Relaxed structures from a DFT study of F on C's site at the C core of the Lomer edge dislocation in SiC (F-43m)

They can include metastable forms and reference structures, such as a clean host or a free molecule. Learned potentials proposed many of the starting structures, and made any amorphous part.

The defect in the dipole's cell (C279FSi280, charge -1), relaxed in r2SCAN:
560
Lattice="15.3561 -15.482 -1.5404 15.3562 15.482 1.5401 0 0 12.3218" pbc="T T T"
Si 15.345 -13.813 0.002
C 16.987 -12.718 0
C 13.944 -12.646 0.001
Si 15.757 -9.394 -0.001
Si 18.836 -9.436 0
Si 12.746 -9.319 0
Si 9.731 -9.213 0
C 14.281 -8.265 -0.001
C 17.318 -8.301 0
C 20.435 -8.347 0.001
C 8.188 -8.205 -0.002
C 11.273 -8.214 -0.001
Si 6.649 -5.167 -0.001
Si 9.724 -5.166 -0.001
Si 12.732 -5.075 -0.001
Si 15.728 -4.989 0
Si 18.816 -4.946 0.001
Si 21.96 -4.87 0.003
Si 25.121 -4.873 0.004
C 8.187 -4.181 -0.001
C 5.179 -4.063 -0.001
C 11.194 -4.063 -0.001
C 14.158 -3.909 0
C 17.206 -3.861 0
C 20.327 -3.79 0.001
C 26.752 -3.791 0.006
C 23.54 -3.674 0.004
Si 7.039 -1.042 -0.001
Si 9.334 -1.042 0
Si 4.189 -0.677 0
Si 12.183 -0.677 0
Si 1.157 -0.584 0
Si 15.216 -0.583 0
Si 18.281 -0.52 0.001
Si 25.861 -0.496 0.031
Si 28.816 -0.529 0.001
Si 21.421 -0.357 -0.005
F 24.95 1.065 0.334
C 15.081 -14.9 1.54
Si 14.095 -11.562 1.544
Si 17.137 -11.627 1.541
C 18.769 -10.555 1.541
C 15.677 -10.484 1.541
C 12.695 -10.37 1.545
Si 8.187 -7.19 1.538
Si 11.273 -7.191 1.539
Si 14.29 -7.196 1.54
Si 17.328 -7.19 1.541
Si 20.437 -7.195 1.541
Si 23.543 -7.196 1.543
C 6.641 -6.183 1.539
C 9.733 -6.182 1.539
C 12.776 -6.123 1.54
C 15.786 -6.083 1.54
C 18.865 -6.072 1.541
C 21.986 -6.027 1.541
Si 8.187 -3.178 1.54
Si 5.252 -3.02 1.54
Si 11.121 -3.02 1.54
Si 14.032 -2.823 1.54
Si 17.082 -2.761 1.543
Si 20.235 -2.664 1.54
Si 26.86 -2.665 1.544
Si 23.517 -2.511 1.54
C 6.772 -2.052 1.54
C 9.602 -2.052 1.54
C 3.936 -1.759 1.54
C 12.438 -1.76 1.54
C 15.45 -1.671 1.54
C 18.533 -1.616 1.542
C 28.553 -1.61 1.547
C 21.735 -1.48 1.536
Si 6.244 1.439 1.541
Si 10.134 1.438 1.541
Si 3.065 1.603 1.54
Si 13.315 1.601 1.54
Si 16.399 1.666 1.539
Si 19.416 1.758 1.533
Si 27.704 1.765 1.548
Si 22.244 2.029 1.481
C 8.188 2.412 1.541
C 4.791 2.66 1.541
C 11.586 2.658 1.541
C 14.748 2.761 1.541
C 17.798 2.834 1.541
C 20.698 3.04 1.548
C 23.555 3.278 1.511
Si 6.626 5.953 1.542
Si 9.751 5.952 1.542
Si 12.898 6.043 1.542
Si 15.978 6.085 1.54
Si 18.99 6.153 1.538
Si 22.001 6.262 1.535
C 8.188 7.119 1.542
C 11.296 7.135 1.542
C 14.414 7.179 1.541
C 17.454 7.214 1.54
C 20.462 7.265 1.538
Si 18.997 10.405 1.539
Si 12.91 10.531 1.543
Si 16.001 10.49 1.541
C 14.522 11.623 1.541
C 17.571 11.573 1.54
C 25.34 -1.46 1.553
C 26.425 3.052 1.56
Si 24.885 2.155 1.73
Si 15.328 -13.815 3.08
C 16.979 -12.72 3.08
C 13.927 -12.649 3.081
Si 15.756 -9.392 3.081
Si 18.836 -9.436 3.081
Si 12.747 -9.315 3.084
Si 9.729 -9.214 3.077
C 14.282 -8.262 3.081
C 17.319 -8.301 3.081
C 20.436 -8.346 3.081
C 8.187 -8.204 3.077
C 11.271 -8.214 3.079
Si 6.649 -5.167 3.079
Si 9.725 -5.166 3.08
Si 12.733 -5.075 3.08
Si 15.729 -4.989 3.081
Si 18.818 -4.946 3.082
Si 21.965 -4.873 3.081
Si 25.118 -4.875 3.081
C 8.187 -4.181 3.08
C 5.18 -4.063 3.08
C 11.194 -4.063 3.08
C 14.16 -3.909 3.081
C 17.208 -3.863 3.082
C 20.331 -3.79 3.082
C 26.754 -3.79 3.086
C 23.543 -3.681 3.078
Si 7.038 -1.041 3.08
Si 9.336 -1.041 3.08
Si 4.182 -0.677 3.08
Si 12.194 -0.677 3.08
Si 1.133 -0.584 3.081
Si 15.244 -0.583 3.08
Si 18.346 -0.516 3.077
Si 28.753 -0.521 3.085
Si 21.544 -0.37 3.072
Si 25.556 -0.378 3.1
C 5.903 0.378 3.08
C 10.473 0.377 3.08
C 2.808 0.519 3.08
C 13.569 0.516 3.08
C 16.655 0.578 3.079
C 19.752 0.672 3.078
C 27.346 0.677 3.082
C 24.358 1.047 3.105
C 22.727 1.063 3.073
Si 8.189 3.584 3.082
Si 4.916 3.767 3.081
Si 11.463 3.766 3.081
Si 14.6 3.853 3.081
Si 17.648 3.917 3.079
Si 20.6 4.085 3.072
Si 26.502 4.112 3.099
Si 23.543 4.27 3.071
C 6.6 4.79 3.082
C 9.776 4.788 3.082
C 12.965 4.925 3.082
C 16.06 4.994 3.081
C 19.05 5.104 3.081
C 22.015 5.252 3.071
C 25.076 5.256 3.076
Si 11.294 8.288 3.082
Si 14.404 8.291 3.083
Si 17.443 8.282 3.079
Si 20.459 8.288 3.078
C 12.864 9.409 3.084
C 15.945 9.398 3.081
C 18.955 9.358 3.079
C 9.74 9.455 3.083
Si 14.652 12.721 3.087
Si 17.697 12.659 3.08
C 16.279 13.813 3.08
C 15.076 -14.902 4.621
Si 14.084 -11.563 4.62
Si 17.134 -11.628 4.62
C 18.767 -10.555 4.621
C 15.672 -10.486 4.62
C 12.685 -10.374 4.62
Si 8.186 -7.191 4.619
Si 11.272 -7.191 4.619
Si 14.291 -7.194 4.621
Si 17.329 -7.189 4.621
Si 20.438 -7.195 4.622
Si 23.545 -7.196 4.623
C 6.641 -6.183 4.619
C 9.733 -6.183 4.62
C 12.776 -6.122 4.62
C 15.788 -6.082 4.622
C 18.866 -6.072 4.622
C 21.988 -6.027 4.623
Si 8.187 -3.177 4.62
Si 5.251 -3.019 4.62
Si 11.123 -3.019 4.62
Si 14.039 -2.822 4.621
Si 17.093 -2.757 4.62
Si 20.252 -2.663 4.621
Si 26.84 -2.665 4.629
Si 23.539 -2.53 4.62
C 6.772 -2.051 4.62
C 9.603 -2.052 4.62
C 3.933 -1.76 4.62
C 12.442 -1.76 4.62
C 15.46 -1.671 4.62
C 18.555 -1.611 4.62
C 28.533 -1.611 4.624
C 21.769 -1.478 4.62
C 25.322 -1.482 4.63
Si 6.241 1.438 4.621
Si 10.138 1.437 4.621
Si 3.057 1.601 4.621
Si 13.323 1.6 4.621
Si 16.411 1.663 4.619
Si 19.433 1.754 4.617
Si 27.666 1.761 4.626
Si 22.252 2.077 4.61
Si 24.837 2.083 4.643
C 8.188 2.412 4.621
C 4.787 2.659 4.621
C 11.591 2.658 4.621
C 14.757 2.759 4.621
C 17.811 2.829 4.62
C 20.7 3.042 4.619
C 26.394 3.045 4.625
C 23.546 3.314 4.617
Si 6.626 5.953 4.622
Si 9.752 5.952 4.622
Si 12.898 6.043 4.622
Si 15.978 6.084 4.621
Si 18.989 6.157 4.619
Si 22.002 6.262 4.614
C 8.188 7.118 4.623
C 11.297 7.135 4.623
C 14.415 7.179 4.622
C 17.453 7.215 4.621
C 20.462 7.265 4.617
Si 18.997 10.405 4.62
Si 12.913 10.531 4.625
Si 16 10.489 4.622
C 14.521 11.619 4.624
C 17.57 11.573 4.62
Si 15.327 -13.815 6.161
C 16.979 -12.72 6.159
C 13.926 -12.648 6.159
Si 15.756 -9.393 6.159
Si 18.836 -9.436 6.161
Si 12.746 -9.316 6.156
Si 9.729 -9.212 6.159
C 14.282 -8.263 6.159
C 17.319 -8.301 6.16
C 20.436 -8.346 6.162
C 8.187 -8.204 6.16
C 11.271 -8.213 6.16
Si 6.649 -5.167 6.16
Si 9.725 -5.166 6.16
Si 12.734 -5.074 6.16
Si 15.732 -4.988 6.161
Si 18.821 -4.945 6.161
Si 21.966 -4.873 6.164
Si 25.121 -4.876 6.166
C 8.187 -4.181 6.16
C 5.179 -4.063 6.16
C 11.195 -4.063 6.16
C 14.162 -3.908 6.161
C 17.213 -3.859 6.161
C 20.337 -3.788 6.162
C 26.75 -3.79 6.167
C 23.544 -3.684 6.166
Si 7.038 -1.041 6.16
Si 9.337 -1.041 6.16
Si 4.179 -0.677 6.161
Si 12.196 -0.677 6.161
Si 1.131 -0.584 6.161
Si 15.247 -0.582 6.161
Si 18.352 -0.517 6.161
Si 28.738 -0.52 6.163
Si 21.545 -0.369 6.161
Si 25.551 -0.375 6.168
C 5.901 0.378 6.161
C 10.475 0.377 6.161
C 2.805 0.518 6.161
C 13.572 0.516 6.161
C 16.659 0.577 6.161
C 19.757 0.673 6.16
C 27.336 0.677 6.162
C 22.725 1.064 6.158
C 24.362 1.055 6.163
Si 8.189 3.584 6.162
Si 4.914 3.766 6.161
Si 11.464 3.766 6.162
Si 14.603 3.852 6.161
Si 17.653 3.915 6.16
Si 20.604 4.091 6.157
Si 26.488 4.1 6.159
Si 23.541 4.285 6.155
C 6.599 4.79 6.162
C 9.777 4.788 6.162
C 12.967 4.925 6.162
C 16.063 4.993 6.161
C 19.052 5.104 6.159
C 22.012 5.262 6.158
C 25.076 5.262 6.159
Si 11.294 8.287 6.164
Si 14.404 8.291 6.162
Si 17.442 8.283 6.161
Si 20.458 8.287 6.158
C 12.864 9.409 6.165
C 15.944 9.398 6.162
C 18.955 9.358 6.16
C 9.741 9.455 6.164
Si 14.64 12.724 6.161
Si 17.693 12.659 6.161
C 16.271 13.812 6.161
C 15.079 -14.899 7.701
Si 14.094 -11.564 7.697
Si 17.136 -11.627 7.699
C 18.768 -10.555 7.701
C 15.676 -10.484 7.699
C 12.694 -10.371 7.697
Si 8.187 -7.191 7.701
Si 11.273 -7.191 7.7
Si 14.29 -7.197 7.7
Si 17.328 -7.19 7.7
Si 20.438 -7.195 7.702
Si 23.545 -7.196 7.705
C 6.641 -6.183 7.7
C 9.733 -6.183 7.7
C 12.777 -6.123 7.7
C 15.787 -6.083 7.7
C 18.866 -6.073 7.701
C 21.988 -6.026 7.705
Si 8.187 -3.177 7.7
Si 5.251 -3.019 7.7
Si 11.123 -3.019 7.7
Si 14.038 -2.822 7.701
Si 17.093 -2.757 7.702
Si 20.251 -2.663 7.702
Si 26.838 -2.662 7.705
Si 23.539 -2.527 7.712
C 6.772 -2.051 7.7
C 9.603 -2.051 7.7
C 3.932 -1.759 7.701
C 12.442 -1.76 7.701
C 15.46 -1.671 7.701
C 18.554 -1.611 7.702
C 28.532 -1.61 7.703
C 21.767 -1.477 7.703
C 25.322 -1.478 7.712
Si 6.24 1.438 7.701
Si 10.138 1.437 7.701
Si 3.057 1.602 7.7
Si 13.322 1.6 7.701
Si 16.411 1.663 7.702
Si 19.432 1.754 7.702
Si 27.667 1.761 7.696
Si 22.249 2.08 7.7
Si 24.835 2.091 7.673
C 8.188 2.412 7.701
C 4.787 2.659 7.701
C 11.591 2.658 7.701
C 14.757 2.759 7.701
C 17.81 2.829 7.701
C 20.698 3.044 7.697
C 26.394 3.045 7.699
C 23.543 3.318 7.697
Si 6.626 5.953 7.702
Si 9.752 5.952 7.703
Si 12.898 6.043 7.702
Si 15.978 6.085 7.701
Si 18.988 6.158 7.699
Si 21.999 6.267 7.698
C 8.189 7.119 7.704
C 11.297 7.135 7.704
C 14.414 7.179 7.702
C 17.452 7.216 7.699
C 20.46 7.268 7.7
Si 18.996 10.405 7.7
Si 12.909 10.532 7.705
Si 15.999 10.491 7.702
C 14.519 11.622 7.703
C 17.569 11.573 7.701
Si 15.342 -13.812 9.238
C 16.986 -12.718 9.24
C 13.939 -12.647 9.237
Si 15.757 -9.394 9.24
Si 18.836 -9.436 9.241
Si 12.745 -9.32 9.242
Si 9.732 -9.213 9.241
C 14.281 -8.266 9.241
C 17.318 -8.301 9.241
C 20.436 -8.346 9.242
C 8.188 -8.205 9.241
C 11.273 -8.214 9.241
Si 6.648 -5.167 9.24
Si 9.725 -5.166 9.24
Si 12.733 -5.075 9.24
Si 15.729 -4.99 9.24
Si 18.817 -4.947 9.24
Si 21.965 -4.871 9.247
C 8.187 -4.181 9.24
C 5.179 -4.063 9.24
C 11.194 -4.063 9.24
C 14.159 -3.909 9.24
C 17.208 -3.863 9.239
C 20.33 -3.79 9.241
Si 7.038 -1.041 9.241
Si 9.336 -1.041 9.241
Si 4.182 -0.677 9.241
Si 12.193 -0.677 9.241
Si 1.132 -0.584 9.241
Si 15.243 -0.583 9.242
Si 18.345 -0.516 9.244
Si 28.751 -0.52 9.239
Si 21.539 -0.369 9.249
Si 25.557 -0.37 9.243
C 5.902 0.378 9.241
C 10.473 0.377 9.241
C 2.807 0.519 9.241
C 13.569 0.516 9.241
C 16.654 0.578 9.242
C 19.752 0.672 9.243
C 27.341 0.679 9.241
C 24.335 1.035 9.214
C 22.723 1.064 9.236
Si 8.189 3.584 9.242
Si 4.916 3.767 9.241
Si 11.462 3.766 9.242
Si 14.599 3.853 9.241
Si 17.647 3.917 9.241
Si 20.596 4.089 9.242
Si 26.5 4.114 9.222
Si 23.535 4.289 9.233
C 6.6 4.79 9.242
C 9.775 4.789 9.243
C 12.964 4.925 9.242
C 16.059 4.994 9.24
C 19.046 5.107 9.236
C 22.007 5.261 9.241
C 25.077 5.26 9.242
Si 11.293 8.288 9.245
Si 14.403 8.292 9.244
Si 17.442 8.282 9.241
Si 20.458 8.288 9.241
C 12.863 9.411 9.246
C 15.944 9.398 9.241
C 18.955 9.358 9.241
C 9.741 9.456 9.248
Si 14.639 12.725 9.244
Si 17.692 12.66 9.241
C 16.271 13.812 9.241
Si 25.117 -4.87 9.251
C 26.749 -3.779 9.253
C 23.544 -3.675 9.254
Si 24.867 2.218 10.513
C 15.114 -14.896 10.781
Si 14.091 -11.565 10.78
Si 17.138 -11.627 10.781
C 18.769 -10.554 10.782
C 15.675 -10.486 10.78
C 12.687 -10.38 10.782
Si 8.187 -7.19 10.781
Si 11.273 -7.191 10.781
Si 14.289 -7.197 10.781
Si 17.328 -7.19 10.781
Si 20.437 -7.195 10.783
Si 23.543 -7.196 10.784
C 6.641 -6.183 10.78
C 9.734 -6.183 10.78
C 12.776 -6.122 10.781
C 15.786 -6.083 10.781
C 18.865 -6.072 10.781
C 21.987 -6.027 10.785
Si 8.187 -3.177 10.781
Si 5.252 -3.02 10.78
Si 11.121 -3.02 10.781
Si 14.032 -2.823 10.781
Si 17.081 -2.761 10.779
Si 20.234 -2.665 10.782
Si 26.857 -2.65 10.801
Si 23.51 -2.505 10.796
C 6.772 -2.051 10.781
C 9.601 -2.052 10.781
C 3.935 -1.759 10.781
C 12.438 -1.76 10.781
C 15.45 -1.672 10.782
C 18.533 -1.615 10.78
C 28.553 -1.607 10.78
C 21.732 -1.482 10.784
C 25.329 -1.425 10.804
Si 6.244 1.439 10.781
Si 10.134 1.438 10.781
Si 3.063 1.603 10.781
Si 13.315 1.601 10.781
Si 16.398 1.665 10.782
Si 19.417 1.76 10.788
Si 27.695 1.758 10.777
Si 22.242 2.034 10.824
C 8.188 2.412 10.782
C 4.79 2.66 10.781
C 11.586 2.658 10.782
C 14.748 2.761 10.781
C 17.797 2.834 10.779
C 20.694 3.045 10.763
C 26.423 3.05 10.777
C 23.532 3.307 10.795
Si 6.626 5.953 10.783
Si 9.751 5.952 10.783
Si 12.897 6.043 10.783
Si 15.977 6.084 10.781
Si 18.99 6.154 10.781
Si 22.001 6.263 10.784
C 8.188 7.118 10.784
C 11.296 7.136 10.784
C 14.414 7.179 10.783
C 17.453 7.214 10.781
C 20.461 7.265 10.782
Si 18.996 10.405 10.781
Si 12.911 10.535 10.787
Si 15.999 10.489 10.781
C 14.521 11.62 10.782
C 17.57 11.573 10.781
C 5.907 0.379 12.322
C 10.467 0.378 12.322
C 2.819 0.52 12.322
C 13.553 0.517 12.322
C 16.612 0.58 12.321
C 19.638 0.665 12.322
C 27.441 0.677 12.319
C 22.449 1.066 12.302
Si 8.189 3.584 12.323
Si 4.916 3.767 12.322
Si 11.462 3.766 12.323
Si 14.598 3.854 12.322
Si 17.648 3.917 12.321
Si 20.604 4.076 12.318
Si 26.491 4.1 12.33
Si 23.552 4.279 12.322
C 6.6 4.79 12.323
C 9.775 4.789 12.323
C 12.964 4.925 12.323
C 16.059 4.995 12.322
C 19.053 5.1 12.32
C 22.018 5.251 12.321
C 25.081 5.259 12.322
Si 11.293 8.288 12.326
Si 14.404 8.292 12.322
Si 17.443 8.282 12.322
Si 20.458 8.288 12.321
C 12.864 9.41 12.325
C 15.945 9.398 12.322
C 18.955 9.358 12.321
C 9.74 9.456 12.327
Si 14.651 12.722 12.318
Si 17.697 12.659 12.322
C 16.279 13.813 12.323
